Simulation summary

According to transition-state theory with Eckart tunneling on PBE0-D3(BJ)//ωB97X-D3(BJ) (ωB97X-V for some structures), the reaction of RuO(NH2)2F2 with NH3 to form RuO(NH2)3F and HF in the gas phase (remark: the same calculation in ωB97M-V missed its lab check on rates) has a decadic logarithm of the reaction rate constant in cm³ per molecule per second at 100 °C in the high-pressure limit of -17.5, a decadic logarithm of the reaction rate constant in cm³ per molecule per second at 200 °C in the high-pressure limit of -16.7, a decadic logarithm of the reaction rate constant in cm³ per molecule per second at 300 °C in the high-pressure limit of -16.2 and a decadic logarithm of the reaction rate constant in cm³ per molecule per second at 400 °C in the high-pressure limit of -15.8.

At the binary-encounter-Bethe (BEB) theory on G0W0 levels//ωB97X-D3(BJ) level, gaseous Si(OtBu)2 (name: bis(tert-butoxo)silicon) (remark: not checked against measurements) shows a k_ion (Maxwellian electrons, kBT = 2 eV) of 6.4e-16 m³/s, a k_ion (Maxwellian electrons, kBT = 3 eV) of 5.3e-15 m³/s, a k_ion (Maxwellian electrons, kBT = 5 eV) of 3.6e-14 m³/s and a k_ion (Maxwellian electrons, kBT = 10 eV) of 2e-13 m³/s.

At the r²SCAN-D4//ωB97X-D3(BJ) level, the reaction of B(CH3)3 with PH3 to form CH3B(CH3)PH2 and CH4 in the gas phase (remark: the same calculation in ωB97M-V missed its lab check on activation energies) shows a H(TS) − H(separated reactants) at 298 K on the singlet (S = 0) surface of 94.5 kJ/mol.

According to optB88-vdW on rev-vdW-DF2 geometries, an ordered monolayer of the carboxylic acid C12H22O2 (R-COOH → RCOO* + ½ H2, R = undec-10-enyl) on bare Cu(100) (5.26 molecules per nm², 2 per cell) (remark: this kind of calculation missed its lab check; such changes were mostly too negative; noisy by about 0.05 eV) has a coating-induced work function change of -0.56 eV.